monolayer of MoS2, then modified (S replaced by Cl: 2.9 per nm²), recoil ejection of MoCl2 from the surface, kick along the outward normal to the group MoCl2 as a whole with ligands that it shared with its neighbours, which has 4 Mo-S and 4 Cl-Mo bonds to the surface and whose Mo lies 1.90 Å below the highest atom, 1.40 nm² cell at 0 K, one trajectory after a recoil of 13.12 eV | r2SCAN molecular dynamics | kinetic energy of the MoCl2 along the normal (at 14.8 fs) 10.30 eV | kinetic energy of the MoCl2 along the normal (at 30.71 fs) 6.84 eV | kinetic energy of the MoCl2 along the normal (at 49.44 fs) 5.07 eV | kinetic energy of the MoCl2 along the normal (at 72.46 fs) 4.14 eV | kinetic energy of the MoCl2 along the normal (at 97.45 fs) 3.09 eV | kinetic energy of the MoCl2 along the normal (at 125.57 fs) 2.17 eV